According to collision theory for hard spheres 5 Å across, the gas-phase oxidative addition Ru(C6H6) + SiHCl3 → RuH(SiCl3)(C6H6) (remark: not checked against measurements; no saddle was found, and the real rate may be far lower; needs a change of spin, so may be far slower; may be far slower at low pressure) has a log10 k (upper bound, k in cm³ molecule⁻¹ s⁻¹, singlet path, high-pressure limit, 100 °C) of -9.6, a log10 k (upper bound, k in cm³ molecule⁻¹ s⁻¹, singlet path, high-pressure limit, 200 °C) of -9.5, a log10 k (upper bound, k in cm³ molecule⁻¹ s⁻¹, singlet path, high-pressure limit, 300 °C) of -9.5 and a log10 k (upper bound, k in cm³ molecule⁻¹ s⁻¹, singlet path, high-pressure limit, 400 °C) of -9.5. At the collision-limit rate theory on CCSD(T)//ωB97X-D3(BJ) level, the gas-phase ligand-exchange reaction TiH3F + BH3 → TiH4 + BH2F (remark: not checked against measurements; no saddle was found, and the real rate may be far lower; the pair may be trapped as a complex) shows an upper limit to log₁₀ k at 100 °C (high-pressure limit, k in cm³ molecule⁻¹ s⁻¹) of -23.2, an upper limit to log₁₀ k at 200 °C (high-pressure limit, k in cm³ molecule⁻¹ s⁻¹) of -20.2, an upper limit to log₁₀ k at 300 °C (high-pressure limit, k in cm³ molecule⁻¹ s⁻¹) of -18.2 and an upper limit to log₁₀ k at 400 °C (high-pressure limit, k in cm³ molecule⁻¹ s⁻¹) of -16.9.